Computed values

At the DFT-r2SCAN level, KCdCO3F (space group P-6m2) shows a heat of formation of -1.93 eV atom⁻¹.
At the DFT-PBEsol level, intermetallic MoNi3 (space group Pmmm, #47) shows a lowest zone-center optical phonon frequency (negative if imaginary) of 115.0 cm-1.
According to DFT-HSE06, Fe3SnSe2 (iron tin selenide) (space group P63/mmc, #194) (same cell size and shape as Fe3SnTe2) has a density of states within about 0.4 eV of the Fermi energy of 0.205 states/eV per atom, a spin polarisation in the vicinity of the Fermi level of -19.55 % and a maximum local spin moment of 3.268 μB.
According to r²SCAN+D3(BJ), C2H6Cl5SeTa (space group Cmc21) (-2% biaxial strain in the (001) plane) has a calculated band gap of 2.46 eV.
At the DFT-HSE06 level, HfTiVTa2C5 (space group Pm, #6) (ε_biax = +0.8% in the (001) plane) shows a density of states within about 0.4 eV of the Fermi energy of 0.240 states/eV per atom, a total energy per atom referenced to zero strain of 2.635 meV per atom and a mean in-plane stress σ∥ (positive = tensile) of 4.853 GPa.
According to DFT-PBEsol, intermetallic CoAg (space group R-3m, #166) (under an applied pressure of 4 GPa) has a cell parameter a of 2.652 Å, a cell length c of 13.18 Å, a density of 10.35 g cm⁻³, a nearest-neighbor distance averaged over all atoms of 2.652 Å, a minimum first-shell distance around Co of 2.652 Å and a distance from cobalt to the furthest atom in its first coordination sphere of 2.678 Å.
According to DFT-PBEsol, Mn2IrCo2PdGa2 (space group P-4m2) (at 4 GPa) has a calculated band gap of 0.00 eV.
At the MACE-MPA-0 (machine-learned potential) level, Hf2TiO5 (hafnium titanium oxide) (space group Cmc21, #36) (under an applied pressure of 2 GPa) shows an atomic volume of 13.2 Å^3/atom.
At the DFT-PBEsol level, Al2Ga2SnO8 (aluminum gallium tin oxide) (space group C2/m, #12) shows a conduction-band effective mass of 0.32 m₀.
At the MACE-MPA-0 (machine-learned potential) level, La6Sn3O2 (lanthanum tin oxide) (space group I4/mmm, #139) (ε_biax = +2.4% in the (001) plane) shows an atomic volume of 30.2 Å^3/atom.
According to PET-OMat-S (machine-learned potential), CaGa2Te4 (space group Cccm) has an atomic volume of 32.3 Å^3/atom.
According to DFT-PBEsol, Ga2AlAs2Sb (space group P3m1, #156) has a bulk modulus B0 of 63 GPa.
According to rVV10, MoOF4 (space group C2/c, #15) has a bulk modulus B0 of 15 GPa.
According to DFT-r2SCAN, intermetallic TiIrGa (space group P63/mmc, #194) has a density of 11.65 g cm⁻³, a nearest-neighbor distance averaged over all atoms of 2.572 Å, a cell parameter a of 4.376 Å, a cell length c of 5.327 Å and an avg. NN distance at the Ir site (11 neighbors) of 2.731 Å.
According to HISS, intermetallic Mg5Ag6Al (space group Immm, #71) (same cell size and shape as Mg5Ag6In) has a calculated band gap of 0.00 eV.
According to DFT-PBEsol, intermetallic Co8NiIr (space group P3m1, #156) has a magnetization M of 1.36 μB/atom.